Relaxed structures from a DFT study of a Si dangling bond (backed by two Si and one O) near the interface of HfSiO4 on Si(001)

They can include metastable forms and reference structures, such as a clean host or a free molecule. Learned potentials proposed many of the starting structures, and made any amorphous part.

A reaction's end (H5Hf19O89Si123, net moment 1 μB), relaxed in r2SCAN under constraints:
236
Lattice="10.8885 0 0 0 10.8885 0 -1.2979 0.0441 32.6726" pbc="T T T"
O 9.235 1.424 0.131
O 1.194 3.934 0.062
O 3.577 6.807 0.061
Si 4.815 5.77 0.441
Si 0.242 5.223 0.457
Si 5.622 10.244 0.455
Si 8.096 2.497 0.628
Si 7.422 8.644 0.628
Si 10.342 0.345 0.684
Si 2.268 2.881 0.748
Si 2.546 7.921 0.73
Si 9.315 4.18 1.729
Si 6.472 1.239 1.766
Si 6.438 6.869 1.799
Si 3.833 4.145 1.904
Si 3.834 9.527 1.857
Si 9.182 9.566 1.879
Si 1.03 1.409 2.045
Si 1.093 6.725 2.061
Si 7.874 5.481 3.092
Si 5.178 2.68 3.154
Si 10.545 8.168 3.225
Si 2.452 10.879 3.234
Si 7.845 0.021 3.278
Si 10.565 2.842 3.288
Si 5.111 8.146 3.287
Si 2.493 5.423 3.386
Si 6.548 4.079 4.505
Si 3.792 1.378 4.581
Si 9.209 1.421 4.601
Si 9.176 6.811 4.57
Si 1.065 9.518 4.576
Si 6.487 9.529 4.623
Si 1.065 4.096 4.686
Si 3.806 6.822 4.701
Si 10.593 0.028 5.918
Si 5.199 5.421 5.947
Si 5.13 0.016 5.965
Si 2.426 2.703 5.985
Si 7.862 2.759 5.96
Si 10.56 5.481 5.966
Si 2.406 8.188 5.994
Si 7.846 8.161 5.969
Si 1.053 1.347 7.338
Si 6.501 1.383 7.31
Si 3.803 4.086 7.305
Si 9.223 4.104 7.341
Si 1.035 6.827 7.33
Si 9.229 9.55 7.284
Si 3.772 9.551 7.35
Si 6.511 6.792 7.351
Si 2.423 5.453 8.649
Si -0.305 2.725 8.69
Si 5.153 2.74 8.67
Si 7.871 5.449 8.72
Si -0.314 8.203 8.664
Si 5.13 8.164 8.697
Si 2.408 10.896 8.716
Si 7.856 10.889 8.654
Si 3.801 1.391 10.027
Si 9.192 1.357 10.033
Si 1.086 4.094 10.029
Si 9.229 6.853 10.037
Si 6.488 4.086 10.069
Si 3.752 6.802 10.054
Si 1.042 9.517 10.061
Si 6.51 9.531 10.051
Si -0.277 5.49 11.342
Si 5.136 0.02 11.38
Si 7.821 2.689 11.411
Si 2.483 2.765 11.387
Si 5.124 5.46 11.415
Si 2.394 8.153 11.43
Si 7.857 8.163 11.429
Si -0.341 10.877 11.377
Si 1.089 1.358 12.621
Si 9.21 4.138 12.626
Si 3.789 9.541 12.734
Si 6.44 1.344 12.825
Si 3.817 4.11 12.838
Si 1.046 6.78 12.812
Si 6.472 6.809 12.794
Si 9.209 9.531 12.796
Si -0.216 2.816 13.829
Si 2.385 10.902 14.013
Si 7.827 5.362 14.051
Si -0.363 8.115 14.145
Si 5.144 8.241 14.128
Si 5.133 2.723 14.243
Si 2.456 5.477 14.194
Si 7.794 10.844 14.156
Si 9.272 1.512 15.097
Si 1.04 4.031 15.391
Si 9.061 6.776 15.445
Si 1.105 9.478 15.402
Si 3.631 1.357 15.493
Si 3.849 6.87 15.546
Si 6.597 4.025 15.607
Si 6.497 9.479 15.673
Si -0.173 0.249 16.336
Si -0.513 5.257 16.581
Si 8.398 2.9 16.747
Si 5.614 5.856 16.699
Si 1.959 2.409 16.829
Si 2.736 8.517 16.813
Si 4.879 10.789 16.804
Si 7.298 7.531 16.862
O 0.809 1.233 17.22
O 9.384 4.12 17.278
O 9.412 10.526 17.427
O 3.825 9.651 17.544
H 8.824 0.493 17.705
O 0.316 6.139 17.682
O 8.374 1.836 18.024
O 5.352 0.827 18.094
H 5.225 5.516 18.09
H 9.516 9.867 18.145
O 2.28 2.908 18.343
O 2.07 8.21 18.29
O 7.63 7.576 18.486
Hf 0.594 7.153 19.289
O 3.157 0.659 19.644
Si 4.787 1.016 19.593
O 9.926 8.658 19.672
O -0.259 0.47 19.84
Hf 3.2 9.422 19.854
Hf 8.898 1.755 20.017
Hf 1.539 2.125 20.025
O 9.807 5.921 19.998
O 4.16 7.749 20.096
O 5.106 2.464 20.215
O -0.11 3.283 20.177
O 7.568 0.406 20.294
O 4.363 5.066 20.255
O 1.958 6.24 20.303
Hf 8.227 7.317 20.345
O 8.328 3.659 20.378
O 1.294 9.195 20.382
Si -0.185 9.86 20.522
O 5.237 10.564 20.457
Si 9.709 4.425 20.701
Si 3.524 6.379 20.733
Si 4.279 3.639 21.01
O 2.733 3.204 21.105
O 7.62 9.017 21.259
Si 6.642 10.389 21.433
O 7.059 6.245 21.633
O 1.4 0.96 21.913
O 9.357 1.687 22.114
O 3.198 9.782 22.052
O -0.619 9.922 22.069
O 9.92 4.751 22.28
O 3.62 6.582 22.314
O 9.313 7.392 22.316
O 4.939 3.89 22.502
O 6.935 0.609 22.635
O 5.761 9.273 22.598
Si 2.69 0.304 22.728
O 3.848 1.374 22.928
Si 8.041 1.693 23.136
Si 9.667 6.07 23.201
Hf 7.363 8.031 23.187
Hf -0.158 0.392 23.341
Hf 6.564 5.067 23.34
Hf 4.14 8.217 23.306
O 7.384 3.147 23.37
O 5.752 6.988 23.881
O 8.26 5.957 24.043
O 2.099 8.005 24.018
O 0.063 6.199 24.145
O 1.873 10.9 24.116
Hf 4.586 2.701 24.21
O 8.927 1.007 24.354
O 7.854 9.168 24.651
Si 1.357 6.823 24.866
O 5.711 1.326 25.003
O -0.222 10.021 24.959
O 5.637 4.405 25.164
O 2.444 5.66 25.197
O 4.002 9.21 25.153
O 3.019 3.117 25.333
Hf 1.773 9.425 25.741
Hf 8.877 10.328 25.812
Si 2.53 4.396 26.208
O 0.973 7.674 26.19
Si 5.926 1.109 26.571
Si 4.551 9.271 26.682
O 7.459 0.692 26.92
O 1.072 4.281 26.932
O -1.041 1.173 26.951
O 5.677 8.171 27.063
O 5.072 10.74 27.06
Hf 5.715 4.434 27.225
O 1.211 10.621 27.223
O 5.62 2.504 27.288
O 3.592 4.625 27.441
O 8.987 9.165 27.404
O 3.175 9.101 27.503
O 7.634 4.717 27.739
Si 0.221 0.774 27.826
O 1.145 2.017 28.392
O 5.193 6.154 28.645
Si 5.813 7.658 28.624
Hf 8.419 1.102 28.686
Hf 0.607 4.097 28.782
O 9.575 3.203 28.888
Si 8.486 8.889 28.909
Si 8.655 4.598 28.991
O 7.396 7.677 29.003
O 3.554 0.849 29.055
O -0.915 5.607 29.059
O -0.579 0.303 29.188
O 5.26 3.818 29.532
O 7.851 10.268 29.462
Si 2.326 1.698 29.574
O 1.626 5.718 29.639
O 4.918 8.582 29.579
Hf 3.683 5.053 29.707
Hf 3.357 9.787 29.679
O 7.17 2.076 29.772
O -1.072 8.509 29.822
O 2.42 3.312 29.889
O 1.63 8.777 29.928
O 7.73 4.548 30.332
Si 6.549 3.4 30.428
Hf 0.186 7.017 30.413
O 1.593 0.668 30.6
Hf 0.205 10.102 30.751
O 3.976 5.387 31.592
O 3.85 10.26 31.568
O -0.948 6.097 31.721
H 6.541 8.284 31.928
O 6.105 3.185 31.955
O -1.045 10.798 32.038
O 0.402 8.428 32.061
H 1.672 2.223 32.326

A reaction's end (H5Hf19O89Si123, net moment 1 μB), relaxed in r2SCAN:
236
Lattice="10.8885 0 0 0 10.8885 0 -1.2979 0.0441 32.6726" pbc="T T T"
O 9.242 1.437 0.134
O 1.199 3.946 0.056
O 3.588 6.821 0.063
Si 0.247 5.234 0.449
Si 4.824 5.781 0.433
Si 5.628 10.254 0.442
Si 8.101 2.509 0.627
Si 7.43 8.657 0.617
Si 10.348 0.356 0.681
Si 2.275 2.893 0.739
Si 2.551 7.932 0.723
Si 9.323 4.193 1.723
Si 6.476 1.248 1.758
Si 6.447 6.883 1.788
Si 3.84 9.54 1.847
Si 3.839 4.159 1.896
Si 9.187 9.578 1.872
Si 1.036 1.423 2.037
Si 1.099 6.735 2.054
Si 5.184 2.694 3.142
Si 7.882 5.497 3.08
Si 2.46 0.006 3.221
Si 10.552 8.181 3.213
Si 7.85 0.034 3.269
Si 10.573 2.856 3.281
Si 5.119 8.16 3.274
Si 2.499 5.436 3.377
Si 6.554 4.096 4.489
Si 3.798 1.395 4.568
Si 9.215 1.435 4.59
Si 9.183 6.827 4.557
Si 1.072 9.534 4.56
Si 6.493 9.544 4.612
Si 1.071 4.112 4.677
Si 3.814 6.837 4.688
Si 10.602 0.042 5.905
Si 7.867 2.778 5.944
Si 5.207 5.437 5.932
Si 5.135 0.033 5.95
Si 2.433 2.719 5.973
Si 10.566 5.499 5.952
Si 2.413 8.206 5.977
Si 7.854 8.177 5.956
Si 1.059 1.365 7.324
Si 6.505 1.403 7.291
Si 3.81 4.104 7.29
Si 9.226 4.124 7.323
Si 1.042 6.847 7.313
Si 6.517 6.809 7.335
Si 3.776 9.57 7.333
Si 9.24 9.563 7.27
Si 7.868 0.024 8.628
Si 2.429 5.475 8.631
Si 2.413 0.026 8.704
Si -0.301 2.747 8.672
Si 5.157 2.756 8.658
Si 7.877 5.468 8.707
Si -0.304 8.216 8.657
Si 5.137 8.185 8.678
Si 3.803 1.41 10.017
Si 9.197 1.38 10.013
Si 1.089 4.119 10.008
Si 3.755 6.826 10.035
Si 9.238 6.864 10.031
Si 6.525 9.555 10.018
Si 6.494 4.104 10.053
Si 1.049 9.538 10.053
Si -0.27 5.499 11.35
Si -0.338 0.017 11.367
Si 5.158 0.04 11.36
Si 7.83 2.711 11.403
Si 2.475 2.79 11.376
Si 5.122 5.479 11.397
Si 2.405 8.174 11.428
Si 7.87 8.199 11.408
Si 1.083 1.389 12.621
Si 9.231 4.129 12.641
Si 3.825 9.563 12.72
Si 6.452 1.364 12.811
Si 3.809 4.136 12.821
Si 1.046 6.81 12.812
Si 6.482 6.837 12.755
Si 9.205 9.572 12.787
Si -0.24 2.787 13.911
Si 2.417 0.042 13.992
Si 7.832 5.398 14.03
Si -0.35 8.178 14.146
Si 5.169 8.245 14.136
Si 5.122 2.744 14.223
Si 2.453 5.497 14.201
Si 7.81 10.892 14.169
Si 9.279 1.483 15.239
Si 1.038 4.058 15.418
Si 9.056 6.828 15.415
Si 1.131 9.552 15.383
Si 3.619 1.395 15.49
Si 6.578 4.064 15.558
Si 3.847 6.895 15.554
Si 6.63 9.625 15.874
Si -0.194 0.189 16.523
Si -0.522 5.321 16.572
Si 5.573 5.832 16.717
Si 8.341 2.978 16.784
Si 2.709 8.544 16.831
Si 4.841 10.827 16.828
Si 1.957 2.43 16.876
Si 7.282 7.468 16.898
H 7.516 10.154 17.008
O 9.342 4.219 17.235
O 0.835 1.25 17.289
O 3.798 9.672 17.546
O 9.667 10.32 17.542
O 0.292 6.2 17.674
O 5.289 0.869 18.113
O 8.19 2.079 18.105
H 5.179 5.455 18.096
H 9.847 9.559 18.107
O 2.037 8.226 18.296
O 2.322 2.925 18.375
O 7.645 7.48 18.502
Hf 0.592 7.13 19.334
Si 4.769 1.005 19.628
O 3.139 0.638 19.677
O 9.936 8.589 19.752
O -0.234 0.446 19.894
Hf 8.869 1.699 19.928
Hf 3.196 9.41 19.899
Hf 1.523 2.098 20.037
O 9.817 5.872 20.03
O 4.163 7.728 20.064
O -0.11 3.258 20.162
O 7.547 0.367 20.295
O 5.095 2.44 20.27
O 4.376 5.042 20.272
O 1.98 6.205 20.296
Hf 8.243 7.272 20.376
O 1.293 9.153 20.419
O 8.328 3.605 20.46
O 5.222 10.535 20.463
Si -0.187 9.833 20.558
Si 9.707 4.369 20.74
Si 3.542 6.365 20.727
Si 4.259 3.622 21.039
O 2.713 3.191 21.122
O 7.612 8.977 21.27
Si 6.641 10.36 21.434
O 7.059 6.212 21.66
O 1.402 0.954 21.937
O 9.355 1.648 22.105
O 3.196 9.767 22.074
O -0.614 9.886 22.108
O 9.953 4.718 22.314
O 3.625 6.593 22.305
O 9.31 7.354 22.343
O 4.914 3.887 22.531
O 6.927 0.574 22.642
O 5.755 9.243 22.608
Si 2.688 0.292 22.749
O 3.851 1.358 22.942
Si 8.039 1.668 23.114
Si 9.672 6.033 23.229
Hf 7.359 8.003 23.203
Hf -0.169 0.395 23.339
Hf 6.57 5.033 23.348
Hf 4.145 8.198 23.333
O 7.363 3.113 23.372
O 5.749 6.963 23.903
O 2.097 7.995 24.037
O 8.262 5.914 24.067
O 1.874 10.892 24.136
Hf 4.584 2.682 24.224
O 0.06 6.185 24.182
O 8.913 0.995 24.355
O 7.854 9.143 24.664
Si 1.357 6.817 24.889
O 5.695 1.299 25.024
O -0.222 10.025 24.98
O 5.639 4.383 25.181
O 2.454 5.658 25.213
O 3.997 9.213 25.172
O 3.017 3.108 25.348
Hf 1.761 9.426 25.747
Hf 8.869 10.326 25.807
Si 2.533 4.389 26.217
O 0.975 7.67 26.212
Si 5.921 1.097 26.59
Si 4.549 9.266 26.698
O 7.459 0.688 26.929
O 1.072 4.282 26.939
O -1.041 1.177 26.955
O 5.674 8.163 27.073
O 5.077 10.728 27.096
Hf 5.718 4.424 27.228
O 1.218 10.62 27.244
O 5.623 2.494 27.308
O 8.983 9.172 27.411
O 3.593 4.617 27.454
O 3.176 9.094 27.525
O 7.636 4.716 27.744
Si 0.221 0.777 27.828
O 1.144 2.019 28.398
Si 5.814 7.653 28.633
Hf 8.42 1.104 28.688
O 5.197 6.148 28.654
Hf 0.608 4.098 28.786
O 9.578 3.209 28.896
Si 8.482 8.895 28.913
Si 8.657 4.602 28.995
O 7.396 7.68 29.014
O 3.55 0.85 29.061
O -0.913 5.614 29.062
O -0.58 0.308 29.192
O 5.26 3.814 29.542
O 7.85 10.272 29.474
Si 2.323 1.7 29.58
O 1.629 5.721 29.642
O 4.918 8.574 29.592
Hf 3.685 5.052 29.703
Hf 3.357 9.783 29.666
O 7.178 2.079 29.787
O -1.073 8.515 29.823
O 2.419 3.313 29.897
O 1.627 8.777 29.931
O 7.731 4.555 30.337
Si 6.554 3.405 30.431
Hf 0.188 7.023 30.401
O 1.589 0.674 30.61
Hf 0.206 10.107 30.746
O 3.983 5.393 31.591
O 3.853 10.267 31.562
O -0.949 6.11 31.718
H 6.554 8.297 31.92
O 6.108 3.197 31.962
O -1.041 10.803 32.04
O 0.403 8.434 32.061
H 1.681 2.232 32.323

A reaction's end (H5Hf19O89Si123, net moment 1 μB), relaxed in r2SCAN:
236
Lattice="10.8885 0 0 0 10.8885 0 -1.2979 0.0441 32.6726" pbc="T T T"
O 1.19 3.966 0.043
O 3.582 6.837 0.044
O 9.236 1.461 0.126
Si 0.24 5.255 0.435
Si 4.819 5.8 0.425
Si 5.625 10.276 0.43
Si 8.095 2.53 0.621
Si 7.426 8.681 0.603
Si 10.343 0.378 0.665
Si 2.268 2.916 0.726
Si 2.55 7.949 0.715
Si 6.465 1.274 1.742
Si 9.314 4.221 1.707
Si 6.439 6.91 1.774
Si 3.833 9.566 1.829
Si 3.829 4.184 1.883
Si 9.181 9.604 1.856
Si 1.028 1.447 2.021
Si 1.09 6.758 2.039
Si 5.175 2.72 3.125
Si 7.873 5.526 3.063
Si 2.452 0.032 3.203
Si 7.842 0.064 3.248
Si 10.545 8.208 3.195
Si 10.564 2.885 3.259
Si 5.11 8.189 3.256
Si 2.49 5.463 3.361
Si 3.785 1.426 4.547
Si 6.542 4.127 4.469
Si 9.17 6.86 4.536
Si 1.06 9.565 4.54
Si 9.202 1.469 4.567
Si 6.48 9.58 4.585
Si 1.057 4.143 4.655
Si 3.801 6.87 4.666
Si 5.124 0.068 5.927
Si 10.588 0.077 5.878
Si 2.419 2.752 5.947
Si 7.855 2.812 5.921
Si 5.192 5.471 5.908
Si 10.553 5.533 5.928
Si 7.837 8.219 5.923
Si 2.401 8.238 5.955
Si 9.219 9.604 7.238
Si 1.042 1.404 7.295
Si 6.49 1.44 7.266
Si 3.79 4.142 7.262
Si 9.211 4.163 7.298
Si 1.025 6.882 7.287
Si 6.497 6.858 7.299
Si 3.762 9.607 7.306
Si 7.853 0.063 8.604
Si -0.316 2.787 8.646
Si 5.14 2.799 8.625
Si 2.409 5.509 8.606
Si -0.327 8.258 8.619
Si 2.397 0.066 8.668
Si 7.861 5.526 8.662
Si 5.116 8.222 8.654
Si 9.177 1.428 9.985
Si 3.782 1.452 9.979
Si 1.069 4.158 9.989
Si 6.468 4.179 9.994
Si 3.724 6.869 10.01
Si 9.223 6.907 9.997
Si 1.021 9.585 10.005
Si 6.507 9.591 9.989
Si -0.349 0.061 11.331
Si 5.133 0.08 11.317
Si 2.461 2.826 11.348
Si 7.809 2.804 11.331
Si -0.293 5.544 11.326
Si 5.1 5.525 11.366
Si 2.352 8.218 11.385
Si 7.856 8.234 11.378
Si 1.071 1.426 12.596
Si 9.202 4.187 12.62
Si 6.419 1.474 12.707
Si 6.472 6.865 12.723
Si 3.776 9.6 12.653
Si 9.202 9.61 12.746
Si 3.787 4.18 12.792
Si 1.001 6.859 12.798
Si -0.248 2.847 13.869
Si 2.4 0.069 13.969
Si 7.819 0.151 14.012
Si 7.804 5.432 14.04
Si 5.136 8.295 14.059
Si 5.098 2.782 14.193
Si 2.43 5.543 14.168
Si -0.399 8.212 14.163
Si 9.277 1.534 15.188
Si 1.005 4.118 15.394
Si 1.129 9.569 15.365
Si 6.376 9.814 15.357
Si 3.576 1.453 15.472
Si 3.859 6.926 15.496
Si 8.977 6.878 15.46
Si 6.563 4.056 15.56
Si -0.221 0.201 16.459
Si -0.568 5.354 16.566
Si 5.505 5.792 16.715
Si 1.898 2.466 16.848
Si 8.351 2.962 16.791
Si 2.744 8.56 16.79
Si 4.84 10.889 16.765
O 0.773 1.285 17.239
O 9.33 4.217 17.233
Si 7.315 7.249 17.178
H 6.872 8.688 17.176
O 3.867 9.677 17.462
O 9.739 10.159 17.454
O 0.256 6.213 17.672
H 8.904 10.544 17.745
H 4.952 5.33 18.011
O 5.381 0.824 18.087
O 8.286 2.006 18.097
O 2.122 8.211 18.265
O 2.293 2.916 18.353
O 7.766 6.911 18.702
Hf 0.635 7.141 19.315
O 3.208 0.615 19.634
Si 4.84 0.971 19.604
O 9.945 8.495 19.837
O -0.252 0.423 19.861
Hf 3.24 9.383 19.879
Hf 8.912 1.703 19.979
Hf 1.581 2.066 20.036
O 4.234 7.714 20.045
O 5.164 2.407 20.249
O 9.997 5.832 20.178
O 2.055 6.205 20.236
O 7.617 0.31 20.291
O -0.046 3.201 20.268
O 4.45 5.017 20.275
O 1.313 9.175 20.338
O 5.277 10.502 20.45
O 8.405 3.618 20.482
Hf 8.368 7.162 20.53
Si -0.19 9.803 20.514
Si 3.605 6.348 20.697
Si 9.799 4.332 20.846
Si 4.332 3.593 21.032
O 2.787 3.152 21.097
O 7.636 8.907 21.302
Si 6.689 10.305 21.43
O 7.114 6.153 21.793
O 1.432 0.917 21.913
O 3.21 9.723 22.046
O 9.374 1.619 22.122
O -0.574 9.863 22.082
O 3.657 6.574 22.278
O 9.954 4.65 22.438
O 4.954 3.84 22.54
O 9.334 7.303 22.511
O 6.957 0.528 22.634
O 5.765 9.204 22.62
Si 2.709 0.247 22.729
O 3.873 1.308 22.935
Si 8.057 1.62 23.133
Hf -0.143 0.348 23.333
Hf 7.342 7.969 23.263
Hf 4.153 8.156 23.342
O 7.383 3.059 23.402
Hf 6.604 4.977 23.426
Si 9.68 5.961 23.371
O 5.739 6.934 23.956
O 2.105 7.948 24.047
O 1.89 10.849 24.113
Hf 4.578 2.641 24.224
O 8.276 5.822 24.207
O 0.087 6.099 24.299
O 8.938 0.943 24.359
O 7.832 9.124 24.714
Si 1.394 6.778 24.937
O 5.703 1.276 25.031
O -0.202 9.976 24.972
O 5.627 4.331 25.212
O 2.518 5.64 25.242
O 3.998 9.197 25.177
O 3.013 3.069 25.351
Hf 1.78 9.404 25.749
Hf 8.897 10.291 25.82
Si 2.555 4.355 26.228
O 1.026 7.647 26.253
Si 5.944 1.069 26.594
Si 4.56 9.25 26.7
O 7.481 0.653 26.926
O -1.027 1.17 26.946
O 1.085 4.274 26.935
O 5.684 8.148 27.076
O 5.09 10.709 27.103
O 1.238 10.628 27.222
O 5.667 2.459 27.331
Hf 5.73 4.39 27.256
O 9.01 9.139 27.421
O 3.606 4.564 27.474
O 3.188 9.084 27.531
O 7.649 4.71 27.749
Si 0.238 0.776 27.817
O 1.156 2.018 28.396
Si 5.82 7.641 28.637
Hf 8.434 1.098 28.683
O 5.197 6.138 28.654
Hf 0.622 4.097 28.784
O 9.594 3.206 28.893
Si 8.491 8.882 28.919
Si 8.674 4.6 28.996
O 7.402 7.67 29.023
O 3.553 0.844 29.059
O -0.896 5.612 29.059
O -0.565 0.3 29.178
O 5.28 3.808 29.534
O 7.862 10.266 29.465
Si 2.33 1.697 29.583
O 1.645 5.72 29.637
O 4.925 8.563 29.596
Hf 3.693 5.043 29.706
Hf 3.366 9.775 29.658
O 7.204 2.074 29.797
O -1.066 8.512 29.833
O 2.428 3.308 29.905
O 1.631 8.778 29.927
O 7.75 4.552 30.339
Si 6.572 3.403 30.429
Hf 0.205 7.03 30.396
O 1.59 0.68 30.616
Hf 0.209 10.113 30.747
O 3.857 10.276 31.55
O 3.988 5.399 31.59
O -0.949 6.13 31.707
H 6.548 8.322 31.905
O 6.104 3.212 31.953
O -1.05 10.825 32.022
O 0.4 8.45 32.057
H 1.678 2.256 32.311

A reaction's end (H5Hf19O89Si123, net moment 1 μB), relaxed in r2SCAN:
236
Lattice="10.8885 0 0 0 10.8885 0 -1.2979 0.0441 32.6726" pbc="T T T"
O 9.24 1.428 0.129
O 1.191 3.943 0.062
O 3.576 6.81 0.052
Si 4.815 5.774 0.437
Si 0.242 5.233 0.453
Si 5.624 10.25 0.453
Si 8.099 2.501 0.624
Si 7.422 8.651 0.631
Si 10.349 0.349 0.676
Si 2.266 2.889 0.747
Si 2.548 7.926 0.725
Si 9.312 4.19 1.726
Si 6.47 1.249 1.764
Si 6.433 6.878 1.8
Si 3.83 4.155 1.904
Si 3.831 9.536 1.853
Si 9.183 9.577 1.879
Si 1.027 1.418 2.044
Si 1.091 6.736 2.058
Si 7.869 5.491 3.091
Si 5.174 2.69 3.154
Si 10.542 8.178 3.226
Si 2.448 10.888 3.233
Si 7.843 0.032 3.278
Si 10.56 2.852 3.287
Si 5.106 8.157 3.287
Si 2.488 5.435 3.386
Si 6.54 4.094 4.505
Si 3.785 1.391 4.581
Si 9.201 1.436 4.605
Si 9.169 6.824 4.57
Si 1.058 9.532 4.578
Si 6.481 9.543 4.624
Si 1.057 4.109 4.687
Si 3.798 6.836 4.704
Si 10.585 0.042 5.923
Si 5.19 5.436 5.95
Si 5.122 0.031 5.967
Si 2.417 2.716 5.987
Si 7.85 2.776 5.963
Si 10.55 5.494 5.968
Si 2.397 8.204 5.997
Si 7.838 8.175 5.971
Si 1.043 1.365 7.345
Si 6.486 1.404 7.313
Si 3.79 4.104 7.308
Si 9.209 4.123 7.345
Si 1.022 6.845 7.332
Si 9.218 9.565 7.29
Si 6.5 6.809 7.356
Si 3.76 9.569 7.353
Si 2.408 5.471 8.649
Si 2.396 0.024 8.725
Si 7.845 0.025 8.652
Si -0.321 2.744 8.695
Si 5.135 2.757 8.679
Si 7.858 5.468 8.729
Si -0.326 8.217 8.673
Si 5.118 8.184 8.701
Si 3.779 1.412 10.042
Si 9.178 1.374 10.04
Si 1.065 4.12 10.031
Si 6.495 9.563 10.047
Si 6.472 4.103 10.075
Si 3.733 6.823 10.054
Si 9.214 6.871 10.051
Si 1.028 9.534 10.071
Si 5.122 0.042 11.391
Si 7.807 2.707 11.419
Si 2.443 2.785 11.393
Si -0.292 5.508 11.363
Si 5.101 5.48 11.414
Si 2.379 8.17 11.441
Si 7.846 8.207 11.425
Si -0.356 10.895 11.389
Si 1.055 1.382 12.648
Si 9.202 4.141 12.644
Si 3.767 9.569 12.742
Si 6.433 1.361 12.839
Si 3.775 4.134 12.829
Si 1.024 6.811 12.834
Si 6.447 6.858 12.764
Si 9.195 9.558 12.819
Si -0.271 2.799 13.892
Si 2.361 0.035 14.026
Si 7.816 5.43 14.001
Si 5.128 8.265 14.127
Si 5.087 2.741 14.221
Si 2.422 5.488 14.207
Si -0.366 8.162 14.182
Si 7.793 10.876 14.191
Si 9.249 1.505 15.229
Si 1.019 4.026 15.414
Si 9.048 6.791 15.445
Si 3.61 1.371 15.507
Si 6.518 4.137 15.503
Si 3.813 6.905 15.535
Si 1.059 9.573 15.453
Si 6.499 9.484 15.673
Si -0.261 0.248 16.562
Si -0.544 5.251 16.584
Si 8.249 3.043 16.659
Si 5.576 5.912 16.694
Si 2.703 8.549 16.799
Si 4.874 10.78 16.784
Si 1.954 2.419 16.863
Si 7.297 7.544 16.871
O 0.795 1.284 17.35
O 9.324 4.125 17.291
O 3.826 9.657 17.546
O 9.494 10.53 17.613
O 0.299 6.124 17.677
H 7.065 1.585 17.998
O 5.417 0.817 18.087
O 7.867 2.146 18.065
H 5.201 5.496 18.069
H 9.637 9.721 18.123
O 2.078 8.193 18.286
O 2.371 2.922 18.353
O 7.653 7.551 18.49
Hf 0.629 7.097 19.298
O 3.196 0.613 19.619
Si 4.815 0.974 19.596
O 9.985 8.572 19.725
Hf 3.235 9.369 19.841
O -0.172 0.412 19.896
Hf 8.97 1.656 19.949
Hf 1.582 2.073 19.988
O 9.834 5.852 19.996
O -0.06 3.231 20.137
O 4.198 7.699 20.062
O 7.594 0.377 20.245
O 5.145 2.415 20.221
O 4.413 5.017 20.254
O 2.009 6.175 20.283
Hf 8.272 7.268 20.337
O 8.391 3.556 20.373
O 1.35 9.119 20.416
O 5.276 10.512 20.429
Si -0.127 9.79 20.55
Si 9.75 4.351 20.694
Si 3.571 6.333 20.716
Si 4.309 3.593 21.01
O 2.767 3.149 21.094
O 7.673 8.984 21.245
Si 6.678 10.339 21.409
O 7.093 6.202 21.626
O 1.449 0.929 21.916
O 9.369 1.614 22.024
O 3.252 9.752 22.046
O -0.567 9.858 22.095
O 9.967 4.689 22.273
O 3.664 6.559 22.295
O 9.349 7.336 22.309
O 4.963 3.853 22.503
O 6.965 0.571 22.595
O 5.805 9.229 22.573
Si 2.736 0.269 22.726
O 3.891 1.341 22.927
Si 8.075 1.66 23.075
Si 9.706 6.011 23.189
Hf 7.409 7.993 23.177
Hf -0.108 0.36 23.327
O 7.432 3.116 23.322
Hf 6.6 5.027 23.326
Hf 4.18 8.185 23.3
O 5.795 6.957 23.875
O 8.301 5.902 24.036
O 2.137 7.977 24.008
O 0.104 6.157 24.13
O 1.917 10.863 24.113
Hf 4.6 2.678 24.213
O 8.973 0.994 24.3
O 7.896 9.152 24.627
Si 1.39 6.797 24.852
O 5.741 1.307 24.991
O -0.186 10.011 24.958
O 4.039 9.187 25.143
O 5.669 4.37 25.154
O 2.481 5.638 25.189
O 3.033 3.091 25.337
Hf 1.805 9.4 25.737
Hf 8.905 10.324 25.79
Si 2.553 4.378 26.206
O 0.997 7.648 26.174
Si 5.952 1.092 26.559
Si 4.581 9.253 26.674
O 7.491 0.688 26.899
O -1.011 1.163 26.93
O 1.092 4.276 26.927
O 5.704 8.152 27.057
O 5.105 10.721 27.053
Hf 5.736 4.415 27.219
O 1.239 10.605 27.215
O 5.639 2.485 27.279
O 3.616 4.61 27.436
O 9.005 9.158 27.381
O 3.201 9.084 27.491
O 7.653 4.703 27.733
Si 0.249 0.762 27.81
O 1.168 2.007 28.379
O 5.215 6.141 28.644
Si 5.837 7.644 28.62
Hf 8.445 1.098 28.67
Hf 0.628 4.089 28.776
O 9.596 3.192 28.879
Si 8.509 8.882 28.889
O 3.569 0.836 29.05
Si 8.675 4.587 28.986
O 7.421 7.669 28.994
O -0.896 5.596 29.055
O -0.556 0.295 29.171
O 7.873 10.262 29.44
O 5.279 3.806 29.521
Si 2.343 1.689 29.568
O 1.644 5.71 29.634
O 4.941 8.572 29.571
Hf 3.702 5.044 29.704
Hf 3.379 9.775 29.675
O 7.192 2.065 29.761
O -1.05 8.505 29.803
O 2.439 3.303 29.881
O 1.647 8.774 29.925
O 7.749 4.535 30.326
Si 6.568 3.387 30.418
Hf 0.204 7.013 30.409
O 1.604 0.67 30.599
Hf 0.218 10.103 30.745
O 3.982 5.385 31.59
O 3.861 10.254 31.563
O -0.941 6.104 31.715
O 6.114 3.177 31.943
H 6.539 8.291 31.931
O -1.038 10.803 32.028
O 0.407 8.431 32.053
H 1.671 2.233 32.325
